Simulation summary

compound  case  functional  remark  oxygen-17 quadrupolar coupling C_Q [MHz]
a-InGaZnO4 at a low density of 5.24 g/cm³  O atom (bonded to 2 Ga and 1 Zn; 3.86 Å from the defect) at an O vacancy (charge +2; the missing O was bonded to 1 In, 1 Ga and 1 Zn; nearest metals In at 2.6 Å, Zn at 2.9 Å and Zn at 3.4 Å)  LAK on r2SCAN geometries  such values missed their lab check; a learned potential made the glass; includes a lasting rearrangement of the glass  4.76